Simulation summary

## wurtzite AlN (space group P63mc), N on Al's site, net spin 1 μB at charge +1 and 0 μB at charge 0
HSE results
configuration coordinate displacement ΔQ for the +1/0 transition: 2.06 amu^½ Å
largest single-atom relaxation between charge states +1 and 0: 0.48 Å

## bare (0001) face of ruthenium, reaction Ru(cymene)(chd) → C16H21Ru* + H* (by C-H scission; Ru(cymene)(chd) = (1,3-cyclohexadiene)(p-cymene)ruthenium) at a full inhibitor layer of bis(dimethylamino)dimethylsilane (bound by SiMe2(NMe2)2 → SiC6H17N2* + ½ H2; 1.9 per nm²), less one molecule per cell,, 1.57 nm² surface unit cell
r2SCAN+rVV10 results
remark: not checked against measurements; the top may be a constrained point on the way into the layer
TS energy relative to separated reactants: -0.37 eV
ΔETS = ETS(with inhibitor) − ETS(without inhibitor), best site on each surface: 2.00 eV

## amorphous In-Ga-O with In:Ga = 1:5, O atom (neighbours Ga at 1.89 Å (which has 5 O), Ga at 2.00 Å (6 O), In at 2.12 Å (4 O), Ga at 2.25 Å (6 O); 4.35 Å from the defect) at an O vacancy holding one H (charge 0; as H on metal; the missing O was bonded to 3 Ga; nearest metals Ga at 1.8 Å, Ga at 1.9 Å, Ga at 2.2 Å, Ga at 3.3 Å and In at 3.9 Å)
r²SCAN results
remark: a learned potential made the glass; the structure isn't a minimum in HSE06; this form is never the stable one in HSE06
s-projected atomic spin population (PAW sphere): 0.010 electrons
p-orbital spin population in the atom's PAW sphere: 0.093 electrons

## IGZO (InGaZnO4) (space group P2/m), Ga(Zn)-V(Zn), Ga and Zn ordered in rows, charge 0, spin 1/2, about Cs symmetry, nucleus: In with 6 O at 2.12 to 2.22 Å, 2.22 Å from the atom with the most spin
DD-PBE0 on HSE06 geometries results
remark: this charge is never the stable one
CQ(¹¹⁵In): 150 MHz
Voronoi atomic spin population ρ: -0.005 electrons

## GeAsSe (space group Pnna), point defect B(i)
HSE results
remark: a charge may not be stable; a lower state may be missing; this method missed its lab check
maximum stable charge state, q_max: 3 e

## gas-phase ion-pair formation e⁻ + FeCpH(CO) → FeH(CO)⁺ + Cp⁻ + e⁻
r2SCAN-D4//ωB97X-D3(BJ) results
remark: not checked against measurements
0 K thermochemical threshold energy: 9.94 eV

## amorphous In-Ga-Zn-O (In:Ga:Zn = 1:1:2), O atom (bonded to 2 In and 2 Zn at 1.94 to 2.14 Å), sample 3, generated by quenching, no defect introduced
HSE06 on r2SCAN geometries results
remark: such values missed their lab check; a learned potential made the glass
oxygen-17 quadrupolar coupling C_Q: 2.82 MHz

## mono-H-terminated Si(111), one H per top-layer Si, etch step (*Si)3SiH + H2O(g) + H2O(g) → (*Si)2SiH(OH) + *SiH + H2O(g) (H2O breaking the Si-Si back bond, with a second H2O as the proton's relay), surface unit cell of 1.15 nm²
RPBE//r2SCAN+rVV10 results
remark: not checked against measurements
E_coads of both molecules before reaction (negative if bound): 0.02 eV
reaction energy at infinite separation of both reactants and products: 0.66 eV
energy of the adsorbed product state with respect to the separated reactants: 0.52 eV
energy change on desorption of the gaseous product: 0.13 eV

## beta-gallium oxide, point defect Cr(Ga), 4-coordinate Ga site, mean Ga–O bond length 1.84 Å, spin-only moments 0 μB (charge +3) and 1 μB (charge +2)
r²SCAN results
remark: a lower electronic state was found; one charge would lose its carrier to a band; the host also self-traps holes; such barriers missed their lab check, and real ones can be far lower
classical hole capture barrier at charge +2 from the configuration coordinate diagram: 0.27 eV
ΔEb for h⁺ capture (Marcus), initial charge state +2: 0.26 eV

## trimethylindium molecule adsorbed on the bare (110) surface of NiAl, coverage 1.08 per nm², reacted: split into InC2H6 (on Al and Ni) and CH3 (on Al and Ni), 1 In-C bond opened
r2SCAN+rVV10 results
net atomic (Bader) charge on the original adsorbate atoms: -0.53 e
adsorbate-induced work function change: -0.48 eV

## V_Si near the Si4O5N2/Si(001) interface, 4-fold Si-coordinated site in Si, 8.9 Å away from interface 2, EF = EV(Si), μ from elemental Si
HISS results
remark: one site in one model; the defect moves or rebonds away from this site; not checked against measurements
formation energy (q = -2): 7.00 eV

## H-transfer step from adsorbed CH3NH to the Co(0001) surface, CH3NH* → CH3N* + H*
rev-vdW-DF2 results
breaking N-H bond distance at the TS: 1.32 Å
transition-state imaginary-mode wavenumber with immobile slab atoms, sign dropped: 941 cm⁻¹
net Bader charge of the adsorbate at the transition state: -0.55 e
zero-point energy correction to the forward activation energy: -0.19 eV